formula & symmetry & system & functional & result \\
\hline
AgICl$_6$ & Fm$\bar{3}$m & - & r2SCAN meta-GGA & calculated density 2.744 g/cm3; average nearest-neighbor distance ⟨d$_{NN}$⟩ 2.529 Å; length of lattice vector a 10.27 Å; mean radius of the first coordination shell around the chlorine site 2.516 Å \\
Pb$_2$SeTe & P4/nmm & (001) plane strained biaxially by +2.4% & r²SCAN+rVV10 & volume 33 Å³ per atom \\